CoPt₂Pd (space group P4/mmm), parallel spins by LDA => net magnetization 0.67 Bohr magnetons per atom
Co4NiAl3 (space group P4mm), +3.38% shear strain between [001] and [100] by PBEsol => net magnetization 0.60 Bohr magnetons per atom
Ti₆Cd₂C (space group Fm3̄m) by BEEF-vdW => net magnetization 0.20 Bohr magnetons per atom
Pt4CoCu5 (space group C2/m) by r2SCAN => net magnetization 0.27 Bohr magnetons per atom
Mn3Sn2 (space group Pnma) by r2SCAN => net magnetization 1.88 Bohr magnetons per atom
Ba₂IrZnO₆ (space group Fm3̄m) by MS1 => net magnetization 0.30 Bohr magnetons per atom
CaMnSb2 (space group P4/nmm), +1.5% biaxial strain in the (001) plane by AM05 => net magnetization 0.00 Bohr magnetons per atom
FeCo₂Ir₂ZnGa₂ (space group P4mm) by optB88-vdW => net magnetization 0.58 Bohr magnetons per atom
Sn2MnTe4 (space group C2/m), spins 120° spiral by optB86b-vdW => net magnetization 0.00 Bohr magnetons per atom
SrFeSb₂O₆ (space group R3) by LDA+U => net magnetization 0.40 Bohr magnetons per atom
Ti₂Co₃Al₂ (space group R3m) by PBEsol (remark: doubtful: two programs disagree under PBEsol) => net magnetization 0.22 Bohr magnetons per atom
cubic perovskite TlNiF₃ (space group Pm3̄m) by v2-sregTM => net magnetization 0.00 Bohr magnetons per atom; vs lab value: TlNiF3 (6H, P63/mmc): saturation moment per atom 0.084 μB (77 K)
Pt7Ni (space group Fm-3m), spins ferromagnetic by HSE06 => net magnetization 0.60 Bohr magnetons per atom
V₃Ir₃Ge₂Si (space group P6̄2m) by r2SCAN-L => net magnetization 0.63 Bohr magnetons per atom
Rb₂NiBr₅ (space group I4mm) by PBEsol => net magnetization 0.12 Bohr magnetons per atom
FeIr₃Ga₂ (space group P4/mmm), -1% equibiaxial strain in (110) by r2SCAN => net magnetization 0.73 Bohr magnetons per atom